We ran r2SCAN on thortveitite-type scandium digermanate (+0.75% (100) biaxial strain) and found that its strain energy is 0.886 meV per atom and its mean in-plane stress σ$_∥$ (positive = tensile) is 1.518 GPa.

We ran r2SCAN on VRu2Si in P4/mmm and found that its formation energy from the elements is -0.55 eV atom⁻¹.